r2SCAN+rVV10 predicts that P4/mbm Mo3B2(100)/Pa-3 MgSe2(110) (remark: this method failed a lab check: work of separation) has a work of separation of 2.86 J/m². r2SCAN+rVV10 gives Pnma Bi2S3(100)/I-42d CuInS2(110) a work of separation of 0.418 J/m², a shortest distance across of 2.32 Å and an interface dipole of -0.689 eV. r2SCAN+rVV10 gives R-3m KLuS2(10-14) on Pm-3m SrTiO3(110) a work of separation of 0.798 J/m², a shortest distance across of 2.16 Å and an interface dipole of 0.141 eV. r2SCAN+rVV10 predicts that I41md NbP(101)/Fddd Ag2SO4(011) (remark: this method failed a lab check: work of separation) has a work of separation of 1.75 J/m². r2SCAN+rVV10 gives Im-3m Cr(100)/P4/mmm MnPt(001) a work of separation of 4.80 J/m², a shortest distance across of 2.70 Å and a contact potential of -1.35 eV. r2SCAN+rVV10 gives Fm-3m Al(111) on P-3m1 SrZn2P2(0001), fit 4 (remark: this method failed a lab check: work of separation) a work of separation of 0.989 J/m². r2SCAN+rVV10 predicts that Cmcm HfSi2(010) on Fm-3m Cu(100) has a work of separation of 4.26 J/m², a shortest distance across of 2.38 Å and a contact potential of -0.155 eV. r2SCAN+rVV10 predicts that I4/mmm Sr3Ti2O7(001)/P-62m CaP(10-10) has a work of separation of 0.841 J/m², a shortest distance across of 2.36 Å and an interface dipole of -1.68 eV. r2SCAN+rVV10 predicts that I-43m Li3NbO4(100)/P42/nmc ZrO2(001) has a work of separation of 0.867 J/m², a shortest distance across of 1.95 Å and an interface dipole of -1.34 eV. r2SCAN+rVV10 gives I41/a CaWO4(101)/R-3m Ba3Nb2O8(01-12) a work of separation of 1.03 J/m², a shortest distance across of 2.20 Å and an interface dipole of 0.112 eV. r2SCAN+rVV10 predicts that Fd-3m Ca2Ta2O7(100)/I4/mmm Ca4As2O(001) has a work of separation of 1.32 J/m², a shortest distance across of 2.19 Å and an interface dipole of 0.0887 eV. r2SCAN+rVV10 gives P42/mnm TaO2(110)/Fm-3m TaN(100) a work of separation of 1.86 J/m², a shortest distance across of 2.04 Å and a contact potential of 1.55 eV. r2SCAN+rVV10 predicts that P63/mmc Sm(0001) on P63/mmc MoSe2(0001) (remark: this method failed a lab check: work of separation) has a work of separation of 1.42 J/m². r2SCAN+rVV10 predicts that I41/a CaZnF4(001) on Pmc21 InGaN2(010) [wurtzite (10-10)] has a work of separation of 1.17 J/m², a shortest distance across of 1.99 Å and an interface dipole of -0.392 eV. r2SCAN+rVV10 predicts that Ta(110) on HfO2(100) (polar orthorhombic hafnia structure) (remark: this method failed a lab check: a work of adhesion's change between two substrates) has a work of separation of 2.56 J/m², a work of adhesion (at most twice the metal's surface energy) of 2.56 J/m² and a contact angle of 95.9 degrees. r2SCAN+rVV10 predicts that F-43m ZnTe(110)/P31c Ge3N4(10-10) has a work of separation of 1.29 J/m², a shortest distance across of 1.94 Å and an interface dipole of 0.729 eV.